* AcAuN (actinium gold nitride) (space group No. 12): r²SCAN+rVV10 theoretical density 11.09 g/cm3, energy relative to competing phases 161 meV/atom, E_coh per atom 4.97 eV atom⁻¹, Fermi-level density of states 0.11 per eV per atom
* CaNi2AlO6 (space group Ama2): r²SCAN+rVV10 theoretical density 4.16 g/cm3, E_coh per atom 5.40 eV atom⁻¹
* HClO (space group P212121): rev-vdW-DF2 theoretical density 1.57 g/cm3, energy relative to competing phases 142 meV/atom
* Ba2Co2O5 (barium cobalt oxide) (space group No. 9): DFT (r2SCAN) theoretical density 5.97 g/cm3, E_coh per atom 5.14 eV atom⁻¹
* FeTi3S6 (iron titanium sulfide) (space group No. 163): DFT (r2SCAN) theoretical density 3.70 g/cm3, energy relative to competing phases -7 meV/atom, E_coh per atom 5.04 eV atom⁻¹
* CuO (copper oxide) (space group No. 180): r²SCAN+rVV10 theoretical density 6.84 g/cm3, energy relative to competing phases 82 meV/atom, E_coh per atom 4.21 eV atom⁻¹; vs observed: CuO (C2/c): density 6.4 g/cm³ (293 to 298 K), cohesive energy 744.8 kJ/mol (standard enthalpy of atomisation at 298 K)
* Ag3VTe4 (silver vanadium telluride) (space group No. 215): DFT (r2SCAN) theoretical density 5.60 g/cm3, energy relative to competing phases 52 meV/atom, E_coh per atom 3.00 eV atom⁻¹
* Zr7Mn2Te2 (zirconium manganese telluride) (space group No. 44): DFT (r2SCAN) theoretical density 6.93 g/cm3, energy relative to competing phases 60 meV/atom, E_coh per atom 5.03 eV atom⁻¹, Fermi-level density of states 0.75 per eV per atom
* Sc4RhCd (space group F-43m): DFT (r2SCAN) theoretical density 5.10 g/cm3, energy relative to competing phases 6 meV/atom, E_coh per atom 4.27 eV atom⁻¹, Fermi-level density of states 1.00 per eV per atom
* LiMnF4 (lithium manganese fluoride) (space group No. 1): r²SCAN+U theoretical density 1.99 g/cm3, energy relative to competing phases 93 meV/atom
* NiCu3N (nickel copper nitride) (space group No. 221): DFT (r2SCAN) theoretical density 8.14 g/cm3, energy relative to competing phases 328 meV/atom, E_coh per atom 3.91 eV atom⁻¹, Fermi-level density of states 0.16 per eV per atom
* chalcopyrite BeCN2 (space group No. 122): DFT (r2SCAN) theoretical density 3.34 g/cm3, E_coh per atom 5.71 eV atom⁻¹
* MnVO3F (space group Cc): r²SCAN+U theoretical density 4.30 g/cm3, energy relative to competing phases 53 meV/atom
* intermetallic Fr3AuSn4 (space group No. 59): DFT (r2SCAN) theoretical density 6.09 g/cm3, energy relative to competing phases -43 meV/atom
* ZrIrP (zirconium iridium phosphide) (space group No. 62): DFT (r2SCAN) theoretical density 11.32 g/cm3, energy relative to competing phases -64 meV/atom, E_coh per atom 6.65 eV atom⁻¹, Fermi-level density of states 0.13 per eV per atom
* KMnBr2Cl2 (space group No. 146): DFT (PBE) theoretical density 2.54 g/cm3, energy relative to competing phases 16 meV/atom, E_coh per atom 2.93 eV atom⁻¹